{"compound": "the reaction Ni(CH2CHCH2)Cp(g) + SiCl4(g) + 3 H2(g) → NiSi(s) + CpH(g) + CH3CHCH2(g) + 4 HCl(g)", "method": "CCSD(T) with measured sublimation enthalpies and rev-vdW-DF2's formation energy of the solid", "reaction enthalpy ΔH at T = 298 K [eV]": 1.35}
{"compound": "short-circuited metal-insulator-metal stack (metal: Pt(111), insulator: wurtzite AlN(0001))", "system": "8 cation planes thick, fcc Pt strained to fit the film, abrupt single-domain model, with 1/3 N removed for each outermost cation at its top interface, polarized toward the top interface", "method": "RPBE on r²SCAN+rVV10 geometries", "remark": "not checked against measurements; an electrode reconstructed", "normal component of the electric field within the film (negative if directed against the polarisation) [MV/cm]": -10.4}
{"compound": "monoclinic hafnium oxide", "space_group": "#14", "system": "niobium on the hafnium site, ground-state configuration in each charge state", "method": "r²SCAN", "remark": "not checked against measurements", "V_rel (q = +1, E_F = VBM) [Å^3]": -4.0, "relaxation volume in charge state +1 with the Fermi level at the conduction band minimum [Å^3]": -3.1, "biaxial strain coefficient of the formation energy ((001) plane, tensile strain positive) in charge state +1, Fermi energy at the valence-band maximum [meV/%]": 88, "dE^f/dε under [100] uniaxial tension, charge state +1, E_F = E_V [meV/%]": 60}
{"compound": "sinoite (disilicon dinitride oxide)", "system": "vanadium interstitial migration, path: the lowest for long-range travel along one line, charge +2", "method": "HSE06", "remark": "not checked against measurements", "E_m [eV]": 0.63}
{"compound": "orthorhombic MgO₂Zn", "space_group": "#26", "system": "phosphorus on the magnesium site, ordered phase of the alloy", "method": "HSE06", "remark": "this charge state isn't settled", "d_min(P–O), q = +3 [Å]": 1.55, "off-centre displacement of the P atom at charge +3 [Å]": 0.06, "d_min(P–O), q = +2 [Å]": 1.55, "off-centre displacement of the P atom at charge +2 [Å]": 0.06, "d_min(P–O), q = +1 [Å]": 1.63, "off-centre displacement of the P atom at charge +1 [Å]": 0.10}
{"compound": "initially bare bixbyite Y2O3(111), after adsorbing 1.5 HBr per nm²", "system": "reaction HBr(g) → HBr(surface, split or whole), 1.94 nm² cell", "method": "rev-vdW-DF2//r²SCAN+rVV10", "remark": "not checked against measurements", "mean reaction energy between zero coverage and this coverage [eV]": -3.18, "mean energy change of the reaction on going from 0.5 nm⁻² to this coverage [eV]": -3.12}
{"compound": "cubic boron arsenide", "space_group": "#216", "system": "interstitial tin atom, in the lowest-lying minimum on its diffusion path", "method": "PBEsol", "remark": "not checked against measurements", "P_min (q = 0), lowest principal value of the elastic dipole tensor P_ij (P > 0 for expansion) [eV]": 22.0, "middle principal value of the elastic dipole tensor P_ij at q = 0 (positive = expands the crystal) [eV]": 30.6, "elastic dipole tensor, max. principal value (q = 0, > 0 for expansion) [eV]": 46.7}
{"compound": "vitreous InGaZnO₄", "system": "reaction Zn-O + H2 → Zn-H + H-O of one molecule with one Zn-O bond, at one 1.97 Å bond picked for a low transition state, with the attacked Zn bonded to 4 O, and the leaving O to 2 Zn and 2 In at angles of 84°, 113° and 166° to the bond, with the molecule beside it, before it reacts", "method": "r²SCAN+rVV10", "remark": "a learned potential made the glass", "distance between the attacked Zn and the leaving O [Å]": 1.96, "Zn–H distance (attacked atom to the molecule's attacking atom) [Å]": 3.49, "distance between the molecule's attacking and transferred hydrogen atoms [Å]": 0.76, "distance between the leaving O and the transferred H [Å]": 3.53}
{"compound": "cubic TiN (titanium nitride)", "space_group": "#225", "system": "osmium diffusing by the vacancy mechanism, substituting for Ti, as a complex with a vacant Ti site", "method": "optB86b-vdW on r²SCAN geometries", "remark": "not checked against measurements; activation energies built on it missed their lab check", "migration energy for three-dimensional diffusion [eV]": 3.62, "highest saddle-point energy for solute jumps, relative to the most stable solute–vacancy pair [eV]": 3.57}
{"compound": "bromine-passivated Si(100)-2×1 surface with a single Br on every dimer atom", "system": "O atom (in Cl2MoO2; bonded to Mo, and to Si of the surface) of reacted MoO2Cl2 (turned into BrCl2MoO2 (with Br from the slab, on Si)), adsorbate coverage of 0.85 per nm²", "method": "HSE06 ΔSCF on r²SCAN+rVV10 geometries", "remark": "not checked against measurements; other products may be lower; less sure, as electrons probably drifted into a level that the hole pulls down", "E_B(O 1s) − E_B(O 1s, O bonded to Mo in MoO₂Cl₂ gas) [eV]": -2.06}
{"compound": "reaction ZrCp2Cl* → ZrCpCl* + (Cp)* on Al-terminated D023-ZrAl3(110)", "method": "r²SCAN+rVV10//rev-vdW-DF2", "remark": "this method puts whole depositions too far uphill", "ΔE of reaction with adsorbates at infinite separation [eV]": -0.31}
{"compound": "orthorhombic (Pca2_1) ZrO₂(001) ferroelectric capacitor with Ti-terminated TiN(111) electrodes at zero bias", "system": "8 cation planes thick, rock-salt TiN strained to fit the film, abrupt single-domain model, polarization counted from cubic fluorite, with 1/2 O removed for each outermost cation at its top interface", "method": "r²SCAN+rVV10", "remark": "not checked against measurements; a band edge is near the Fermi level in r2SCAN+rVV10, so carriers may spill into the film; electrons in the film probably pin an interface's barrier; such voltages were far off in lab checks, mostly with the wrong sign", "top-minus-bottom electron barrier asymmetry at D = 0, expressed as a voltage [V]": -0.23}
{"compound": "the gas-phase reaction HfCp2Cl2 + cyclo[CH2SiH2CH2SiH2] → Hf(CH2SiH2CH2SiH2Cl)Cp2Cl", "system": "second reactant: a molecular model of a carbosilane ring of two Si; surface modeled: a low-k organosilicate", "method": "PW6B95-D3(BJ)//ωB97X-D3(BJ)", "remark": "not checked against measurements; another of the model's groups binds in the highest saddle, which may lie too low", "enthalpy barrier at 298 K with respect to the free reactants on the singlet potential energy surface [kJ/mol]": 118.4}
{"compound": "reaction Ni(CH2CHCH2)(Cp)* → Ni(cyclo[CCHCHCHCH])(CH2CHCH2)* + H* on Si-terminated NiSi2(111) precovered with 15.6 Ni per nm²", "system": "1.15 nm² surface supercell", "method": "optB88-vdW//rev-vdW-DF2", "remark": "the same calculation in rev-vdW-DF2 missed its lab check on clean surfaces' barriers", "activation energy (E_a) relative to the adsorbed reactant state [eV]": 1.03, "E_TS − E(gas-phase reactant) [eV]": -1.27}
{"compound": "BPSG dielectric containing three boron and two phosphorus atoms per 14 silicon atoms (represented by Si₂₈B₆P₄O₇₅)", "system": "reaction P=O + HCl → P(Cl)-OH of one molecule with one P=O bond, at one 1.46 Å bond picked as typical, with the attacked P bonded to 4 O, and the double bond's O to 1 P, in the product", "method": "r²SCAN+rVV10", "remark": "the glass is a bond-switching model; the molecule splits at another bond first", "distance from the attacked P to the double bond's O [Å]": 1.65, "P–Cl distance (attacked atom to the molecule's Cl) [Å]": 2.10, "distance between the Cl of the molecule and the transferred H [Å]": 2.58, "interatomic separation of the double bond's O and the transferred H [Å]": 0.97}
{"compound": "bare θ-TaN(0001), ending in Ta", "system": "ordered monolayer of the carboxylic acid C9H18O2 (R-COOH → RCOO* + ½ H2, R = octyl), 5.38 molecules per nm², 2 per cell", "method": "rev-vdW-DF2", "remark": "a carboxylate has bent over, and binds through its carbon too", "no. of gauche bonds in tails [per cell]": 0, "average number of bonds to the surface [per molecule]": 3.5, "average O–Ta bond length (molecule–surface) [Å]": 2.03, "average C–Ta bond length (molecule–surface) [Å]": 2.45}
{"compound": "surface reaction Al(N(CH₃)₂)(ads) → Al(ads) + N(CH₃)₂(ads) on NiAl(100) with Al termination", "method": "optB88-vdW//rev-vdW-DF2", "remark": "the same calculation in rev-vdW-DF2 missed its lab check", "activation energy (E_a) relative to the adsorbed reactant state [eV]": 0.78}
{"compound": "wurtzite gallium nitride", "system": "complex of manganese on the gallium site and fluorine on the nitrogen site, charge +2, spin 2, about Cs symmetry, nucleus: Mn with 3 N at 1.90 to 1.92 Å and 1 F at 2.29 Å, part of the defect and with the most spin", "method": "HSE06", "net unpaired spin inside the atomic Voronoi polyhedron [electrons]": 3.883, "net s-electron spin within the atom's projector augmented-wave sphere [electrons]": 0.048, "PAW-sphere p spin population of the atom [electrons]": 0.039, "N_d↑ − N_d↓ in the atom's PAW sphere [electrons]": 3.692}
{"compound": "the aqueous cleavage of the Si-Ge bond of Si(GeH3)(SiH3)(OH)-GeH3 (a cluster model of SiGe) by HF", "system": "3 further explicit waters, etchant at 1 mol/L, associative path", "method": "ωB97M-V/SMD//B3LYP-D4", "remark": "this method missed its lab check; in ωB97M-V/SMD it lies below a neighboring minimum, so is no barrier from that side", "Gibbs activation energy ΔG‡ of TS1 measured from the separate reactants (2 H transfers with formation of the Si-F bond, 25 °C) [kJ/mol]": 56.9}
{"compound": "theta-alumina", "system": "complex of magnesium on the aluminum site and magnesium on the aluminum site, ground-state configuration in each charge state", "method": "HSE06", "remark": "the supercell may bias an open shell's anisotropy; not checked against measurements", "formation energy change ΔE_form of the defect in charge state 0 for a -1.5% hydrostatic change in cell volume [meV]": 233, "formation energy change ΔE_form of the defect in charge state 0 for a +1.5% hydrostatic change in cell volume [meV]": -236, "E_form(ε_biax = -2%) − E_form(ε_biax = 0), (001) plane, q = 0 [meV]": 495, "change in defect formation energy at -1% strain under uniaxial stress along [100], charge state 0 [meV]": 52, "change in defect formation energy at +1% strain under uniaxial stress along [100], charge state 0 [meV]": -53}
{"compound": "wurtzite GaN co-doped with Mg (16.7% of cation sites) and Ti (16.7% of cation sites)", "system": "film orientation (0001), +2% biaxial strain, single quasi-random Ga₃₂Mg₈Ti₈N₄₈ supercell, mono-domain", "method": "r²SCAN", "remark": "not checked against measurements", "piezoelectric tensor component e33 [C m⁻²]": 1.54, "piezoelectric tensor component e31 [C m⁻²]": -0.23, "piezoelectric tensor component e15 [C m⁻²]": -0.10, "clamped-film piezoelectric coefficient e31,f [C m⁻²]": -0.86}
{"compound": "interstitial H in amorphous Ga-Zn oxide (Ga:Zn = 1:2)", "system": "156-atom sample no. 6, Fermi level at the conduction band minimum, against ½H2", "method": "HISS", "remark": "a learned potential made the glass; not checked against measurements; includes a lasting rearrangement of the glass", "formation energy at the energetically preferred site for a hydroxyl beside a pair of trapped electrons, net charge -1 [eV]": -0.16}
{"compound": "reactant complex of the gas-phase insertion WH2Cp2 + SiHCl → WH(SiH2Cl)Cp2", "system": "multiplicity = 1", "method": "PBE0-D3(BJ)//ωB97X-D3(BJ)", "remark": "not checked against measurements", "ΔH(298 K) relative to separated reactants [kJ/mol]": -99.8}
{"compound": "Mo_Al substitutional defect near the interface of amorphous Al₂O₃ on 1L MoS₂", "system": "distance to interface 1 = 2.0 Å, in a-Al₂O₃, O coordination number 4", "method": "HISS", "remark": "one site in one model; includes a wider rearrangement of the stack; the defect moves or rebonds away from this site; not converged with the cell's size; an unsure charge correction; the same calculation in HSE06 missed its lab check", "E(+3/+2) − E_v, 1L-MoS₂ [eV]": 0.18}
{"compound": "fluorinated monoclinic ZrO₂(1̄11) surface at a F coverage of 18.0 nm⁻²", "system": "reaction Zr* + 4 F* + 2 CH4(g) → Zr vacancy + ZrF2(CH3)2(g) + 2 HF(g) at a top Zr atom (originally bonded to 6 F; already out on the surface, 6.4 Å from its lattice site), with surface reconstruction, 1.33 nm² surface cell", "method": "r²SCAN+rVV10", "remark": "this method missed its lab check on which materials etch; the surface has many rebuilt forms, and lower ones may exist; the surface is metastable, as it has a lower form", "ΔE_rxn per atom removed (overall reaction) [eV]": 7.40}
{"compound": "amorphous In-Ga-Zn oxide (In:Ga:Zn = 5:1:6)", "system": "O atom (bonded to 3 In and 1 Zn; 3.14 Å from the defect) at an O vacancy holding one H (charge +1; as H on metal; the missing O was bonded to 2 In and 2 Zn; nearest metals Zn at 2.0 Å, In at 2.1 Å, In at 2.1 Å, Ga at 3.7 Å and Ga at 3.7 Å)", "method": "LAK on r²SCAN geometries", "remark": "such values missed their lab check; a learned potential made the glass; includes a lasting rearrangement of the glass", "C_Q(¹⁷O) [MHz]": 1.46}
{"compound": "a-In-Zn-O (cation ratio In:Zn = 1:2)", "system": "In atom (bonded to 5 O; 3.28 Å from the defect) at an O vacancy (charge +2; the missing O was bonded to 5 Zn; nearest metals Zn at 2.0 Å, Zn at 2.1 Å, Zn at 2.1 Å, Zn at 2.5 Å and Zn at 2.5 Å)", "method": "HSE06 on r²SCAN geometries", "remark": "such values missed their lab check, which had only other elements; a learned potential made the glass; includes a lasting rearrangement of the glass", "¹¹⁵In nuclear quadrupole coupling constant (C_Q) [MHz]": -179}
{"compound": "hexagonal Co (cobalt)", "space_group": "#194", "system": "pulled along [0001] under a steady isostatic pressure of 4 GPa, otherwise free to deform, stress and strain zeroed after pressurization", "method": "RPBE", "remark": "not checked against measurements; in PBEsol an instability sets in before the peak", "ideal tensile strength (ITS, first local maximum in true stress) [GPa]": 36.2, "engineering strain corresponding to the ideal tensile strength [%]": 27.5}
{"compound": "a-In-Ga-O (cation ratio In:Ga = 3:1)", "system": "O atom (bonded to 3 In and 1 Ga; to 2 In and 1 Ga without the defect; 2.52 Å from the defect) at interstitial H (charge -1; as H on metal; nearest metals In at 1.9 Å, In at 2.0 Å, Ga at 2.7 Å, In at 3.2 Å and In at 3.2 Å)", "method": "HSE06 on r²SCAN geometries", "remark": "such values missed their lab check; a learned potential made the glass; usually not the lowest form at this charge; includes a lasting rearrangement of the glass", "C_Q(¹⁷O) [MHz]": -1.44}
{"compound": "AbA–BcB stacking of bilayer WSSe with its S-W-Se sheets in S-to-S contact", "system": "under 8 GPa of vertical compressive stress, atomic planes lettered upward, capitals mark anions", "method": "optB86b-vdW", "remark": "not checked against measurements", "electrostatic potential jump from the vacuum below to the vacuum above [mV]": -160.6, "rigid-layer shear (C) mode frequency [cm^-1]": 30.8, "LB mode frequency (rigid-layer approximation) [cm^-1]": 55.1, "energy spacing between the highest and second-highest valence bands at K [meV]": 180, "average electrostatic potential at the top-layer atoms relative to the bottom-layer atoms [mV]": -159.6}
{"compound": "the aqueous oxidation of the In-P bond of InCl2(H2O)-PH2 (a cluster model of InP) by Br2", "system": "3 further explicit waters, etchant at 1 mol/L, multistep oxidation", "method": "ωB97M-V/C-PCM//B3LYP-D4", "remark": "this method missed its lab check; the change with temperature is unreliable; rough, as its top isn't a saddle; the metal has fewer neighbors than in many solids, so may react far more easily than its film; the metal may hold too few waters; ωB97M-V's barriers on metals are below measured ones", "base-10 logarithm of the per-bond Eyring rate in s⁻¹ at 80 °C and an etchant concentration of 1 mol L⁻¹": 10.1}
{"compound": "a-InGaZnO (In:Ga:Zn = 1:3:6)", "system": "Zn atom (with a share of the trapped electrons; neighbours O at 1.99, 2.03 and 2.15 Å; nearest metal Zn at 2.41 Å; 2.61 Å from the defect) at interstitial H (charge -1; as a hydroxyl; nearest metals Zn at 2.6 Å, Zn at 2.6 Å, Zn at 2.6 Å, Ga at 2.6 Å and Zn at 2.8 Å)", "method": "LAK ΔSCF on r²SCAN geometries", "remark": "not checked against measurements; a learned potential made the glass; it may ionize in a larger cell; metals trap two of the electrons, and in HSE06 such forms are almost never as stable as charge +1; includes a lasting rearrangement of the glass; without the cell's charged background, about 0.2 eV higher per unit of positive charge", "Zn 2p XPS binding energy shift vs. the mean over Zn atoms in the defect-free film [eV]": -0.02}